1. amorphous In-Ga mixed oxide with a molar In-to-Ga ratio of 1:5, O atom (bonded to 3 Ga; 1.35 Å from the defect) at an O vacancy with two H 4.2 and 7.2 Å away (charge +2; as one H on metal and a hydroxyl; the missing O was bonded to 3 Ga; the metals nearest to the vacant site are Ga at 1.9 Å, Ga at 2.2 Å, Ga at 2.3 Å, Ga at 3.0 Å and Ga at 3.0 Å): LAK on r2SCAN geometries (remark: such values missed their lab check; a learned potential made the glass) ¹⁷O C_Q 4.59 MHz
2. amorphous 1:3:2 indium-gallium-zinc oxide, O atom (bonded to 1 In and 2 Ga; 3.05 Å from the defect) at interstitial H (charge -1; as a hydroxyl; nearest metals Zn at 2.4 Å, Ga at 2.4 Å, In at 2.7 Å, Zn at 2.8 Å and Zn at 2.8 Å): HSE06 on r2SCAN geometries (remark: such values missed their lab check; a learned potential made the glass; metals trap two of the electrons, and in HSE06 such forms are almost never as stable as charge +1) ¹⁷O C_Q 4.79 MHz
3. GaN:Mg,Si (8.33 and 8.33 cat%, respectively), layered hexagonal structure with the layers fixed flat, in-plane cell vectors of the wurtzite phase's (0001) plane scaled by 0% biaxial strain, one special quasi-random Ga40Mg4Si4N48 cell: r2SCAN+rVV10 effective number of nearest neighbors of Ga 3.2, mean bond length around Ga 1.854 Å, effective number of nearest neighbors of Mg 3.5, mean bond length around Mg 1.954 Å, effective number of nearest neighbors of Si 3.4, mean bond length around Si 1.732 Å
4. H_i in a-In-Zn-O (In:Zn = 1:2), structure 7, 156 atoms per cell: r²SCAN (remark: a learned potential made the glass; the activation energy is too high, to judge by measurements; corrected for the glass's own relaxation) macroscopic migration barrier, highest saddle on the easiest long-range path minus deepest-site energy, q = +1 0.97 eV
5. β-Si3N4(10-10) (bare, then 2 N exchanged for 3 O, 0.8/nm²), recoil ejection of SiO from the surface, SiO (bridging ligands included) given a 14.74 eV kick normal to and out of the surface, 3 Si-N and 1 O-Si bonds to the surface, Si lying 1.21 Å below the top atom, 1.32 nm² lateral cell, 0 K, one MD run: r2SCAN molecular dynamics local moment μ(SiO) (within atomic spheres, t = 6.9 fs) 0.00 μB, local moment μ(SiO) (within atomic spheres, t = 15.03 fs) 0.00 μB, local moment μ(SiO) (within atomic spheres, t = 25.76 fs) 0.29 μB, local moment μ(SiO) (within atomic spheres, t = 41.68 fs) 0.38 μB, local moment μ(SiO) (within atomic spheres, t = 62.26 fs) 0.10 μB, local moment μ(SiO) (within atomic spheres, t = 84.2 fs) 0.00 μB
6. silicon (Si), substitutional gold impurity paired with a substitutional bismuth impurity, charge -1, spin 1/2, about C1 symmetry, nucleus: Si with 3 Si at 2.32 to 2.36 Å and 1 Au at 2.37 Å, 3.91 Å from the atom with the most spin: HSE06 site spin magnetisation (Voronoi-cell integration) 0.175 electrons, N_s↑ − N_s↓ in the atom's PAW sphere 0.010 electrons, local p-channel spin population (PAW-sphere projection) 0.065 electrons, N_d↑ − N_d↓ in the atom's PAW sphere 0.001 electrons
7. amorphous In-Zn mixed oxide with a molar In-to-Zn ratio of 1:3, H atom (neighbours Zn at 1.59 Å (which has 3 O), Zn at 1.72 Å (3 O); nearest O at 2.42 and 2.46 Å) at interstitial H (charge -1; as H on metal; nearest metals Zn at 1.6 Å, Zn at 1.7 Å, In at 3.0 Å, Zn at 3.0 Å and In at 3.1 Å): LAK on r2SCAN geometries (remark: such values missed their lab check, which had only other elements; a learned potential made the glass; the structure isn't a minimum in HSE06; usually not the lowest form at this charge; the sign means little, as η is near 1) ²H QCC (C_Q) 0.050 MHz, η_Q 0.92
8. isolated Co adatom on Ru(0001) whose top layer contains Ag at a fraction of 1/4: PBEsol (remark: the added element's arrangement is assumed) d_TS(ad–Ru), shortest, lowest-barrier hop 2.19 Å, elevation above the unadsorbed surface's outermost atom at the activated state of the easiest hop 1.58 Å, q_Bader at the saddle point of the easiest hop 0.21 e, absolute Hirshfeld spin moment of the adatom at the saddle point of the easiest hop 1.99 μB
9. CF3CCHC(CF2)O* → CF2CCHC(CF2)O* + F* on Al/Cu-terminated θ-CuAl2(101): rev-vdW-DF2 (remark: this method missed its lab check) activation barrier relative to the adsorbed reactant 0.23 eV
10. oxygen vacancy with an added nitrogen atom near the interface of amorphous Al2O3 deposited on β-Ga2O3(-201), β-Ga2O3, d = 1.1 Å from interface 1: HSE06 (remark: one site in one model; not checked against measurements) binding energy E_b referenced to an isolated N atom, positive for a bound state, with the defect charge unchanged at +1 4.19 eV, binding energy E_b referenced to an isolated N atom, positive for a bound state, with the defect charge unchanged at 0 4.58 eV, binding energy (positive if bound) relative to a free N atom (Fermi level at the VBM of β-Ga2O3) 1.42 eV, binding energy (positive if bound) relative to a free N atom (Fermi level at mid-gap of β-Ga2O3) 4.02 eV, binding energy (positive if bound) relative to a free N atom (Fermi level at the CBM of β-Ga2O3) 5.82 eV
11. gallium(III) nitride (GaN), silicon at the gallium position paired with the gallium vacancy, charge 0, C1 symmetry, local vibrational mode: the 2nd highest of 7, mostly of atoms other than the defect's Si: RPBE at r2SCAN's lattice (remark: the ground state's spin is unsure; may lie within the host's longitudinal optical band) wave number within the harmonic approximation 752 cm-1
12. substitutional boron on an ruthenium site in a-Ru70Ta30, site-averaged: PBEsol on r2SCAN geometries (remark: not checked against measurements; a learned potential made the glass) site-substitution energy against elemental bulk B and Ru -0.08 eV
13. titanium silicocarbide (Ti3SiC2) (P63/mmc), interstitial platinum atom: PBEsol on r2SCAN geometries (remark: not checked against measurements) dissolution energy of Pt, referenced to bulk Pt 0.14 eV
14. monoclinic zirconium dioxide (P21/c), osmium at the zirconium position, charge +3, spin 1/2, about C1 symmetry, nucleus: Zr with 7 O at 2.04 to 2.30 Å, 3.48 Å from the atom with the most spin: PBEsol on HSE06 geometries (remark: hardly checked against measurements for such a metal; the isotropic part lacks core polarization) ⁹¹Zr dipolar hyperfine term T (A∥ = a_iso + 2T) -2.48 MHz
15. beryllia (BeO) (P63mc), brittle cleavage parallel to the (0001) crystallographic plane, wurtzite, cleaved between planes 1.65 Å apart, Be-terminated on one face and O-terminated on the other: r²SCAN (remark: may depend on the slab's thickness; on a k-mesh that may miss the band edges) calculated bandgap after rigid cleavage with the two halves far apart 0.00 eV
16. antiparallel bilayer of GaSe-type InTe midway between AbbA BaaB and AbbA CbbC stacking, stacking written from the bottom layer up, anion sites capitalized: r2SCAN+rVV10 (remark: not checked against measurements) relative stacking energy (reference: AbbA BaaB) 21.53 meV per unit cell, vertical separation between the closest atomic planes of neighboring layers 3.551 Å